Relaxed structures from a DFT study of these cases:
- bis(cyclopentadienyl)dimethylhafnium adsorbed on a full inhibitor layer of butanal (bound by butanal → C4H7O* + ½ H2; 3.8 per nm²) on bare Ru(0001)
- the reaction [C4H7O]* + HfCp2Me2 → Me* + [C4H7O]Hf(C5H5)2Me* (HfCp2Me2 = bis(cyclopentadienyl)dimethylhafnium) at a full inhibitor layer of butanal (bound by butanal → C4H7O* + ½ H2; 3.8 per nm²) on bare Ru(0001)
- the reaction HfCp2Me2 → C12H15Hf* + H* (by C-H scission; HfCp2Me2 = bis(cyclopentadienyl)dimethylhafnium) at a full inhibitor layer of butanal (bound by butanal → C4H7O* + ½ H2; 3.8 per nm²) on bare Ru(0001)
- bis(cyclopentadienyl)dimethylhafnium adsorbed on a full inhibitor layer of butanal (bound by butanal → C4H7O* + ½ H2; 3.8 per nm²), less one molecule per cell, on bare Ru(0001)
- the reaction [C4H7O]* + HfCp2Me2 → Me* + [C4H7O]Hf(C5H5)2Me* (HfCp2Me2 = bis(cyclopentadienyl)dimethylhafnium) at a full inhibitor layer of butanal (bound by butanal → C4H7O* + ½ H2; 3.8 per nm²), less one molecule per cell, on bare Ru(0001)
- the reaction HfCp2Me2 → C12H15Hf* + H* (by C-H scission; HfCp2Me2 = bis(cyclopentadienyl)dimethylhafnium) at a full inhibitor layer of butanal (bound by butanal → C4H7O* + ½ H2; 3.8 per nm²), less one molecule per cell, on bare Ru(0001)

They can include metastable forms and reference structures, such as a clean host or a free molecule. Learned potentials proposed many of the starting structures, and made any amorphous part.

A slab (C36H58HfO6Ru100), relaxed in r2SCAN+rVV10 with the first 50 atoms held:
201
Lattice="13.485 0 0 -6.7425 11.6784 0 0 0 30" pbc="T T F"
Ru 0 1.557 6
Ru 2.697 1.557 6
Ru 5.394 1.557 6
Ru 8.091 1.557 6
Ru 10.788 1.557 6
Ru -1.349 3.893 6
Ru 1.348 3.893 6
Ru 4.045 3.893 6
Ru 6.742 3.893 6
Ru 9.439 3.893 6
Ru -2.697 6.229 6
Ru 0 6.229 6
Ru 2.697 6.229 6
Ru 5.394 6.229 6
Ru 8.091 6.229 6
Ru -4.046 8.564 6
Ru -1.349 8.564 6
Ru 1.348 8.564 6
Ru 4.045 8.564 6
Ru 6.742 8.564 6
Ru -5.394 10.9 6
Ru -2.697 10.9 6
Ru 0 10.9 6
Ru 2.697 10.9 6
Ru 5.394 10.9 6
Ru 1.348 0.779 8.126
Ru 4.045 0.779 8.126
Ru 6.742 0.779 8.126
Ru 9.439 0.779 8.126
Ru 12.136 0.779 8.126
Ru 0 3.114 8.126
Ru 2.697 3.114 8.126
Ru 5.394 3.114 8.126
Ru 8.091 3.114 8.126
Ru 10.788 3.114 8.126
Ru -1.349 5.45 8.126
Ru 1.348 5.45 8.126
Ru 4.045 5.45 8.126
Ru 6.742 5.45 8.126
Ru 9.439 5.45 8.126
Ru -2.697 7.786 8.126
Ru 0 7.786 8.126
Ru 2.697 7.786 8.126
Ru 5.394 7.786 8.126
Ru 8.091 7.786 8.126
Ru -4.046 10.121 8.126
Ru -1.349 10.121 8.126
Ru 1.348 10.121 8.126
Ru 4.045 10.121 8.126
Ru 6.742 10.121 8.126
Ru 5.383 1.543 10.233
Ru 8.097 1.536 10.241
Ru 2.707 1.553 10.238
Ru 10.784 1.566 10.229
Ru 1.349 3.891 10.23
Ru 9.456 3.89 10.238
Ru -2.7 6.228 10.243
Ru 0.027 6.234 10.243
Ru -1.341 8.563 10.246
Ru 4.048 8.563 10.233
Ru 0 10.89 10.243
Ru 5.381 10.911 10.222
Ru -0.01 1.552 10.256
Ru -1.356 3.883 10.257
Ru 4.053 3.886 10.265
Ru 6.732 3.911 10.26
Ru 2.688 6.241 10.266
Ru 5.409 6.214 10.26
Ru 8.084 6.225 10.264
Ru -4.056 8.568 10.26
Ru 1.349 8.561 10.252
Ru 6.744 8.563 10.256
Ru -5.396 10.904 10.257
Ru -2.685 10.912 10.289
Ru 2.699 10.899 10.259
Ru 8.104 3.114 12.232
Ru 1.341 0.802 12.282
Ru 6.733 0.819 12.263
Ru 12.15 0.782 12.29
Ru 0.034 3.123 12.289
Ru 2.646 3.124 12.283
Ru 5.421 3.078 12.297
Ru 10.804 3.068 12.327
Ru -1.342 5.447 12.265
Ru 1.369 5.413 12.289
Ru 4.077 5.416 12.282
Ru 9.46 5.461 12.301
Ru -2.685 7.77 12.272
Ru 5.378 7.753 12.296
Ru 8.082 7.791 12.318
Ru -4.043 10.128 12.307
Ru -1.32 10.119 12.315
Ru 1.355 10.137 12.28
Ru 4.088 10.099 12.286
Ru 9.424 0.753 12.377
Ru -0.056 7.806 12.389
Ru 2.696 7.766 12.365
Ru 6.791 10.125 12.379
Ru 4.012 0.801 12.454
Ru 6.72 5.408 12.462
H -0.018 0.035 13.356
O 6.172 1.815 14.009
O 1.164 3.817 13.954
C 7.832 9.521 14.047
H 8.259 3.515 14.222
C 8.159 4.64 14.227
C -1.308 7.446 14.16
H -2.423 7.694 14.176
H 4.997 7.803 14.205
C 4.032 8.438 14.155
O 10.61 2.729 14.319
O 9.293 5.295 14.321
O 4.173 9.735 14.295
O -1.035 9.843 14.336
C 5.087 1.086 14.394
C 10.367 1.42 14.407
H -1.313 5.246 14.407
H 3.8 2.765 14.464
C 2.85 7.743 14.546
C -0.539 8.62 14.457
H -4.265 11.208 14.534
C 9.052 0.923 14.566
C 3.842 1.684 14.636
H 6.955 7.574 14.599
C 7.816 8.21 14.642
C -4.481 10.156 14.618
H 11.222 0.773 14.667
H 8.305 1.703 14.67
C 6.913 5.154 14.7
H 2.087 5.778 14.819
H 3.827 5.873 14.847
H 1.214 10.765 14.789
H 5.329 0.14 14.879
C -1.013 6.186 14.938
H 2.121 8.42 14.985
H 0.069 6.112 15.054
H 7.059 6.13 15.136
H 0.305 8.51 15.145
H -0.908 2.757 15.165
H 5.769 3.39 15.225
C 2.912 6.387 15.187
C 0.97 3.649 15.284
C 1.937 11.373 15.359
C -4.536 8.043 15.501
C -3.802 9.234 15.471
H 2.811 10.75 15.532
H 5.666 10.816 15.543
C 6.07 4.337 15.653
H 0.013 0.501 15.762
H 2.007 1.369 15.758
C -0.11 3.086 15.826
C 3.087 1.256 15.87
H 1.79 4.025 15.893
H 5.162 4.896 15.893
H 9.193 7.141 16.038
H -2.863 9.425 15.967
H 3.29 0.208 16.081
H -2.729 5.841 16.217
H 5.307 8.216 16.226
C -1.69 6.153 16.308
C 6.336 11.305 16.264
H 7.128 0.697 16.507
C 8.021 0.091 16.68
H 7.719 3.435 16.747
C 2.846 6.443 16.714
H -1.647 7.144 16.771
Hf 7.624 9.61 16.806
H 3.507 3.144 16.886
C 6.859 4.08 16.942
H -1.178 5.447 16.961
H 1.882 6.85 17.034
C 3.588 2.07 17.067
H 3.636 7.07 17.127
C 5.964 8.158 17.097
H 5.736 11.643 17.114
H 11.27 1.903 17.17
H 2.945 5.447 17.153
H 6.275 7.112 17.202
H 0.984 10.883 17.249
H 8.707 0.676 17.296
H 4.642 1.853 17.258
C -0.294 2.883 17.301
H 11.148 3.637 17.403
H 7.239 5.013 17.369
H 0.22 1.963 17.607
C 11.719 2.753 17.689
H 6.235 3.597 17.698
H 0.186 3.694 17.862
H 3.02 1.837 17.971
H 5.361 8.405 17.976
H -3.183 10.863 17.983
C -4.08 10.411 18.378
H -3.544 8.248 18.486
H 1.3 0.473 18.648
C -4.265 9.034 18.66
C -5.261 11.093 18.746
H 11.603 2.598 18.763
C 7.926 8.87 19.195
C 7.307 10.14 19.238
H 7.474 7.936 19.489
H 6.297 10.343 19.561

A slab (C24H42O6Ru100), relaxed in r2SCAN+rVV10 with the first 50 atoms held:
172
Lattice="13.485 0 0 -6.7425 11.6784 0 0 0 25" pbc="T T F"
Ru 0 1.557 6
Ru 2.697 1.557 6
Ru 5.394 1.557 6
Ru 8.091 1.557 6
Ru 10.788 1.557 6
Ru -1.349 3.893 6
Ru 1.348 3.893 6
Ru 4.045 3.893 6
Ru 6.742 3.893 6
Ru 9.439 3.893 6
Ru -2.697 6.229 6
Ru 0 6.229 6
Ru 2.697 6.229 6
Ru 5.394 6.229 6
Ru 8.091 6.229 6
Ru -4.046 8.564 6
Ru -1.349 8.564 6
Ru 1.348 8.564 6
Ru 4.045 8.564 6
Ru 6.742 8.564 6
Ru -5.394 10.9 6
Ru -2.697 10.9 6
Ru 0 10.9 6
Ru 2.697 10.9 6
Ru 5.394 10.9 6
Ru 1.348 0.779 8.126
Ru 4.045 0.779 8.126
Ru 6.742 0.779 8.126
Ru 9.439 0.779 8.126
Ru 12.136 0.779 8.126
Ru 0 3.114 8.126
Ru 2.697 3.114 8.126
Ru 5.394 3.114 8.126
Ru 8.091 3.114 8.126
Ru 10.788 3.114 8.126
Ru -1.349 5.45 8.126
Ru 1.348 5.45 8.126
Ru 4.045 5.45 8.126
Ru 6.742 5.45 8.126
Ru 9.439 5.45 8.126
Ru -2.697 7.786 8.126
Ru 0 7.786 8.126
Ru 2.697 7.786 8.126
Ru 5.394 7.786 8.126
Ru 8.091 7.786 8.126
Ru -4.046 10.121 8.126
Ru -1.349 10.121 8.126
Ru 1.348 10.121 8.126
Ru 4.045 10.121 8.126
Ru 6.742 10.121 8.126
Ru 2.7 1.554 10.242
Ru 5.387 1.552 10.232
Ru 10.791 1.557 10.236
Ru 1.35 3.889 10.234
Ru 9.447 3.884 10.241
Ru -2.697 6.232 10.243
Ru 8.084 6.228 10.239
Ru -4.062 8.571 10.248
Ru 4.045 8.564 10.241
Ru 6.749 8.551 10.249
Ru 5.388 10.901 10.243
Ru 8.093 1.543 10.256
Ru -0.005 1.552 10.259
Ru -1.355 3.881 10.262
Ru 4.051 3.886 10.262
Ru 6.729 3.901 10.261
Ru 0.024 6.233 10.251
Ru 2.686 6.245 10.272
Ru 5.4 6.218 10.259
Ru -1.345 8.563 10.252
Ru 1.348 8.558 10.262
Ru -5.388 10.899 10.258
Ru -2.694 10.897 10.261
Ru -0.006 10.902 10.256
Ru 2.7 10.902 10.265
Ru 1.334 0.739 12.283
Ru 6.717 0.84 12.293
Ru 12.171 0.762 12.287
Ru 0.036 3.116 12.292
Ru 2.656 3.123 12.288
Ru 5.396 3.081 12.321
Ru 8.093 3.123 12.251
Ru 10.805 3.082 12.325
Ru -1.35 5.447 12.272
Ru 1.37 5.416 12.301
Ru 4.07 5.423 12.283
Ru 9.442 5.478 12.279
Ru -2.71 7.794 12.291
Ru 5.413 7.761 12.309
Ru 8.078 7.815 12.286
Ru -4.084 10.111 12.295
Ru -1.327 10.108 12.321
Ru 1.345 10.142 12.284
Ru 4.098 10.114 12.301
Ru 6.781 10.14 12.284
Ru 4 0.769 12.396
Ru 9.421 0.772 12.369
Ru 6.737 5.46 12.409
Ru -0.058 7.79 12.387
Ru 2.704 7.784 12.378
O 1.231 3.819 13.938
O 6.038 1.903 14.073
C -1.387 7.415 14.157
H -2.491 7.753 14.189
C 4.11 8.481 14.188
O 10.658 2.811 14.336
C 8.157 4.904 14.325
O 9.31 5.521 14.304
H 5.033 7.809 14.282
O -0.993 9.781 14.339
O 4.327 9.778 14.306
C 5.081 0.985 14.374
C 10.396 1.514 14.393
H 8.195 3.796 14.441
H -1.613 5.219 14.354
C 9.072 1.017 14.533
C 2.848 7.902 14.545
C -0.56 8.538 14.48
H 11.241 0.835 14.626
C 3.715 1.274 14.556
C 6.925 5.548 14.625
H 8.336 1.812 14.654
H 3.444 2.328 14.657
H 5.47 0.052 14.78
H 3.328 5.824 14.795
H 1.171 10.909 14.824
C -1.201 6.11 14.9
H 7.065 6.597 14.897
H 2.177 8.673 14.92
H -0.359 2.069 14.977
H -0.134 5.918 15.018
H 5.838 3.776 15.149
H -3.558 10.958 15.122
H 1.849 0.419 15.195
H 0.268 8.387 15.181
C 1.071 3.542 15.258
H 1.716 6.264 15.257
C 2.751 6.609 15.304
C 1.968 11.471 15.337
C 2.918 0.307 15.402
H 4.962 5.262 15.423
H 2.831 10.81 15.412
C 5.946 4.803 15.5
C 0.229 2.615 15.715
H 1.705 4.137 15.916
H -2.956 6.282 16.162
C -1.885 6.119 16.266
H 7.325 0.841 16.643
C 8.196 0.185 16.723
H -1.727 5.165 16.77
C 3.187 6.751 16.762
H 4.222 7.096 16.831
C 3.197 0.527 16.889
H -1.461 6.916 16.882
H 11.592 1.296 16.977
C 6.4 4.803 16.96
H 4.255 0.366 17.107
H 7.351 4.278 17.067
H 2.946 1.549 17.184
C 0.037 2.266 17.154
H 8.967 0.718 17.286
H 11.48 3.02 17.298
H 3.113 5.802 17.299
H 6.539 5.82 17.336
H 2.561 7.483 17.277
H 1.161 10.98 17.296
H 0.538 1.313 17.365
C 12.048 2.119 17.533
H -4.128 11.519 17.507
H 5.666 4.306 17.598
H 0.526 3.014 17.786
H 11.939 1.903 18.597

A slab (C36H58HfO6Ru100), relaxed in r2SCAN+rVV10 with the first 50 atoms held:
201
Lattice="13.485 0 0 -6.7425 11.6784 0 0 0 30" pbc="T T F"
Ru 0 1.557 6
Ru 2.697 1.557 6
Ru 5.394 1.557 6
Ru 8.091 1.557 6
Ru 10.788 1.557 6
Ru -1.349 3.893 6
Ru 1.348 3.893 6
Ru 4.045 3.893 6
Ru 6.742 3.893 6
Ru 9.439 3.893 6
Ru -2.697 6.229 6
Ru 0 6.229 6
Ru 2.697 6.229 6
Ru 5.394 6.229 6
Ru 8.091 6.229 6
Ru -4.046 8.564 6
Ru -1.349 8.564 6
Ru 1.348 8.564 6
Ru 4.045 8.564 6
Ru 6.742 8.564 6
Ru -5.394 10.9 6
Ru -2.697 10.9 6
Ru 0 10.9 6
Ru 2.697 10.9 6
Ru 5.394 10.9 6
Ru 1.348 0.779 8.126
Ru 4.045 0.779 8.126
Ru 6.742 0.779 8.126
Ru 9.439 0.779 8.126
Ru 12.136 0.779 8.126
Ru 0 3.114 8.126
Ru 2.697 3.114 8.126
Ru 5.394 3.114 8.126
Ru 8.091 3.114 8.126
Ru 10.788 3.114 8.126
Ru -1.349 5.45 8.126
Ru 1.348 5.45 8.126
Ru 4.045 5.45 8.126
Ru 6.742 5.45 8.126
Ru 9.439 5.45 8.126
Ru -2.697 7.786 8.126
Ru 0 7.786 8.126
Ru 2.697 7.786 8.126
Ru 5.394 7.786 8.126
Ru 8.091 7.786 8.126
Ru -4.046 10.121 8.126
Ru -1.349 10.121 8.126
Ru 1.348 10.121 8.126
Ru 4.045 10.121 8.126
Ru 6.742 10.121 8.126
Ru 10.805 1.547 10.224
Ru 8.09 1.554 10.235
Ru 4.036 3.874 10.243
Ru 9.439 3.884 10.232
Ru 2.69 6.238 10.239
Ru 5.403 6.223 10.248
Ru 8.092 6.23 10.22
Ru -1.347 8.561 10.241
Ru 6.747 8.559 10.228
Ru -5.394 10.899 10.225
Ru -0.017 10.912 10.24
Ru 2.712 10.878 10.223
Ru 5.356 10.9 10.234
Ru 5.394 1.548 10.252
Ru 0.001 1.553 10.26
Ru 2.705 1.569 10.292
Ru -1.347 3.886 10.255
Ru 1.34 3.867 10.259
Ru 6.743 3.902 10.26
Ru -2.693 6.235 10.276
Ru 0.002 6.226 10.262
Ru -4.028 8.557 10.264
Ru 1.351 8.555 10.25
Ru 4.029 8.579 10.251
Ru -2.691 10.906 10.266
Ru 4.066 5.486 12.249
Ru 1.309 0.73 12.295
Ru 6.782 0.776 12.284
Ru 12.108 0.769 12.291
Ru 5.358 3.125 12.27
Ru 8.142 3.111 12.262
Ru 10.722 3.107 12.309
Ru -1.347 5.405 12.312
Ru 1.384 5.481 12.283
Ru 9.44 5.456 12.283
Ru 0.03 7.74 12.314
Ru 5.388 7.805 12.27
Ru 8.096 7.768 12.293
Ru -4.087 10.132 12.289
Ru -1.301 10.129 12.291
Ru 1.364 10.116 12.251
Ru 6.764 10.148 12.265
Ru 9.418 0.716 12.358
Ru -0.079 3.058 12.424
Ru 2.759 3.183 12.425
Ru 6.737 5.415 12.377
Ru -2.659 7.767 12.394
Ru 2.691 7.788 12.354
Ru 4.11 10.075 12.426
Ru 4.006 0.759 12.46
O 1.856 4.346 14.006
C -5.609 10.638 14.031
O 9.341 2.939 14.061
O 4.343 3.102 14.084
H 5.279 8.059 14.082
H 7.371 1.24 14.247
H -0.504 5.263 14.241
C 7.914 6.119 14.202
C -1.31 8.599 14.203
C 4.447 8.893 14.25
C 8.356 0.712 14.282
C 9.455 1.621 14.341
C 0.77 3.592 14.326
C -0.548 4.148 14.334
H 8.908 5.569 14.279
O 7.973 7.438 14.297
H -0.386 7.947 14.332
O -1.107 9.899 14.292
H -4.65 10.151 14.32
C 4.548 1.81 14.409
C 3.157 8.139 14.424
H 7.087 10.051 14.533
H -5.614 11.647 14.471
C 6.755 5.375 14.583
C -2.562 8.005 14.577
C 3.493 0.944 14.716
H 2.52 1.434 14.729
H 1.117 10.331 14.671
H 5.535 1.59 14.816
H 7.131 3.26 14.837
H 3.61 6.022 14.783
H -3.296 8.774 14.814
H 2.411 8.813 14.847
H 10.317 1.356 14.945
H 5.934 6.032 14.856
H 0.986 2.764 15.006
H 12.367 0.519 15.19
H 10.994 4.119 15.233
H 1.137 6.437 15.23
C 1.602 11.178 15.177
H 11.83 2.597 15.285
C 3.241 6.906 15.329
C -1.512 3.669 15.394
C 6.829 4.12 15.434
H -1.801 6.17 15.374
O 4.909 9.519 15.391
H 2.632 10.874 15.386
C -2.543 6.925 15.625
H -2.127 11.046 15.645
H -3.51 6.424 15.679
H 5.816 3.909 15.783
C -3.027 11.63 15.833
H -3.844 10.906 15.888
C 1.911 6.582 15.987
H 3.983 7.108 16.116
H 6.545 0.074 16.229
H 8.202 8.59 16.211
C 12.403 0.516 16.274
H 8.813 4.356 16.293
H 6.155 6.927 16.505
C 0.822 11.441 16.462
C 7.78 4.238 16.627
H 1.964 5.67 16.585
H 1.598 7.406 16.638
H 1.094 0.254 16.681
C -1.009 3.957 16.809
H 10.262 0.639 16.877
H -0.752 5.011 16.938
H -0.118 3.368 17.036
C -2.216 7.526 16.995
H -1.214 7.963 17.002
C 0.086 0.34 17.054
H 8.029 0.556 17.056
C 11.301 0.555 17.149
C 7.593 8.51 17.098
H 0.759 10.542 17.078
C 3.825 0.679 17.178
H 4.687 1.351 17.189
H 7.734 3.331 17.236
Hf 5.531 9.908 17.224
H 7.53 5.087 17.266
C 6.506 7.614 17.255
H -2.927 8.315 17.252
H 2.941 1.29 17.385
H -1.774 3.698 17.545
H -2.264 6.766 17.779
H 2.798 10.158 17.918
H 3.233 8.449 17.962
H -2.796 11.643 17.997
C 3.571 9.454 18.235
C 7.731 9.231 18.303
C 13.182 0.314 18.418
C 11.783 0.424 18.474
C 5.964 7.799 18.542
H -5.014 9.992 18.498
H 5.117 7.278 18.958
C 6.713 8.812 19.188
H 0.358 0.197 19.263
H 3.612 9.49 19.328
H 11.175 0.4 19.365
H 6.533 9.197 20.181

A slab (C36H58HfO6Ru100), relaxed in r2SCAN+rVV10 with the first 50 atoms held:
201
Lattice="13.485 0 0 -6.7425 11.6784 0 0 0 30" pbc="T T F"
Ru 0 1.557 6
Ru 2.697 1.557 6
Ru 5.394 1.557 6
Ru 8.091 1.557 6
Ru 10.788 1.557 6
Ru -1.349 3.893 6
Ru 1.348 3.893 6
Ru 4.045 3.893 6
Ru 6.742 3.893 6
Ru 9.439 3.893 6
Ru -2.697 6.229 6
Ru 0 6.229 6
Ru 2.697 6.229 6
Ru 5.394 6.229 6
Ru 8.091 6.229 6
Ru -4.046 8.564 6
Ru -1.349 8.564 6
Ru 1.348 8.564 6
Ru 4.045 8.564 6
Ru 6.742 8.564 6
Ru -5.394 10.9 6
Ru -2.697 10.9 6
Ru 0 10.9 6
Ru 2.697 10.9 6
Ru 5.394 10.9 6
Ru 1.348 0.779 8.126
Ru 4.045 0.779 8.126
Ru 6.742 0.779 8.126
Ru 9.439 0.779 8.126
Ru 12.136 0.779 8.126
Ru 0 3.114 8.126
Ru 2.697 3.114 8.126
Ru 5.394 3.114 8.126
Ru 8.091 3.114 8.126
Ru 10.788 3.114 8.126
Ru -1.349 5.45 8.126
Ru 1.348 5.45 8.126
Ru 4.045 5.45 8.126
Ru 6.742 5.45 8.126
Ru 9.439 5.45 8.126
Ru -2.697 7.786 8.126
Ru 0 7.786 8.126
Ru 2.697 7.786 8.126
Ru 5.394 7.786 8.126
Ru 8.091 7.786 8.126
Ru -4.046 10.121 8.126
Ru -1.349 10.121 8.126
Ru 1.348 10.121 8.126
Ru 4.045 10.121 8.126
Ru 6.742 10.121 8.126
Ru 8.091 1.557 10.237
Ru 10.805 1.551 10.219
Ru -1.347 3.891 10.248
Ru 1.332 3.873 10.238
Ru 4.044 3.874 10.247
Ru 9.441 3.887 10.235
Ru 2.693 6.241 10.242
Ru 8.089 6.226 10.225
Ru -1.348 8.563 10.241
Ru 6.748 8.559 10.23
Ru -5.395 10.9 10.22
Ru -0.013 10.912 10.24
Ru 2.711 10.876 10.223
Ru 5.356 10.9 10.24
Ru 5.393 1.549 10.261
Ru -0.005 1.551 10.258
Ru 2.705 1.552 10.269
Ru 6.735 3.902 10.273
Ru -2.688 6.239 10.277
Ru 0.003 6.228 10.269
Ru 5.404 6.218 10.257
Ru -4.028 8.557 10.262
Ru 1.354 8.556 10.254
Ru 4.027 8.576 10.256
Ru -2.693 10.91 10.268
Ru 1.321 0.735 12.297
Ru 9.425 0.709 12.345
Ru 6.783 0.78 12.283
Ru 12.106 0.773 12.29
Ru 5.353 3.121 12.303
Ru 8.151 3.113 12.273
Ru 10.718 3.107 12.304
Ru 2.647 3.17 12.286
Ru -1.347 5.406 12.311
Ru 1.394 5.449 12.283
Ru 4.064 5.455 12.258
Ru 9.45 5.468 12.288
Ru 0.031 7.752 12.32
Ru 5.395 7.803 12.273
Ru 8.096 7.777 12.289
Ru -4.085 10.137 12.288
Ru -1.3 10.135 12.29
Ru 1.366 10.118 12.256
Ru 6.757 10.15 12.267
Ru 4.012 0.777 12.438
Ru -0.064 3.079 12.415
Ru 6.756 5.411 12.388
Ru -2.658 7.772 12.397
Ru 2.693 7.783 12.366
Ru 4.113 10.067 12.427
O 1.956 4.283 14.025
C -5.565 10.737 13.994
O 9.451 2.908 14.052
H 5.32 8.061 14.08
C 7.958 6.197 14.219
C -1.296 8.605 14.197
C 8.444 0.709 14.313
H 7.486 1.263 14.299
C 9.563 1.589 14.331
O 4.883 3.094 14.265
C 0.845 3.564 14.332
H -0.412 5.253 14.256
H 8.992 5.708 14.26
O 7.944 7.509 14.303
H -0.365 7.951 14.318
C 4.478 8.888 14.251
O -1.095 9.903 14.293
H -4.624 10.218 14.3
H 1.208 0.07 14.438
C 4.805 1.79 14.44
C -0.46 4.143 14.359
C 3.201 8.114 14.432
H 7.102 10.184 14.495
C 6.9 5.33 14.615
C -2.54 8.002 14.585
H 1.193 10.318 14.63
C 3.615 1.085 14.696
H 5.726 1.282 14.749
H 3.68 5.993 14.74
H 2.74 1.729 14.76
H -3.276 8.767 14.831
H 10.449 1.31 14.892
H 5.975 5.837 14.88
H 2.448 8.767 14.875
H 1.027 2.698 14.974
H 7.021 3.193 14.962
H 12.454 0.537 15.206
C 1.681 11.148 15.167
H 11.91 2.6 15.314
H 11.079 4.123 15.257
H 1.218 6.392 15.261
C 3.322 6.867 15.312
C -1.428 3.671 15.418
H -1.756 6.169 15.368
O 4.941 9.527 15.383
H 2.707 10.828 15.367
C 7.215 4.125 15.487
C -2.49 6.926 15.639
H -2.193 11.059 15.609
H 8.282 4.126 15.723
H -3.453 6.422 15.731
C 3.707 0.046 15.794
H -3.922 11.088 15.824
C 2.012 6.52 16
H 4.089 7.055 16.079
H 8.373 8.851 16.246
H -0.139 11.626 16.238
C 12.457 0.525 16.29
H 6.414 7.064 16.276
C 0.895 11.359 16.46
H 5.329 4.165 16.554
H 2.087 5.593 16.572
H 1.716 7.325 16.68
H 1.14 0.306 16.759
H 10.296 0.604 16.831
C -0.918 3.965 16.829
C 6.399 4.133 16.777
H -0.019 3.383 17.048
H -0.666 5.02 16.954
C -2.118 7.539 16.993
H -1.118 7.98 16.959
C 0.119 0.367 17.103
H 8.071 0.484 17.064
C 11.328 0.539 17.133
C 6.69 7.687 17.107
C 7.726 8.655 17.086
H 0.878 10.447 17.06
C 3.862 0.736 17.154
H 4.784 1.321 17.192
Hf 5.588 9.91 17.215
H -2.823 8.328 17.267
H 3.038 1.428 17.352
H 6.596 3.225 17.354
H 6.65 4.987 17.408
H -1.674 3.7 17.572
H -2.134 6.787 17.784
H 3.895 0.001 17.963
H 3.329 8.4 17.957
H 2.869 10.105 17.977
C 3.657 9.401 18.254
C 6.078 7.726 18.373
C 7.768 9.266 18.358
C 13.176 0.319 18.455
C 11.774 0.405 18.47
H 5.243 7.125 18.696
H -5.03 10.042 18.66
C 6.735 8.717 19.146
H 0.327 0.209 19.319
H 11.141 0.364 19.343
H 3.722 9.403 19.347
H 6.485 9 20.158
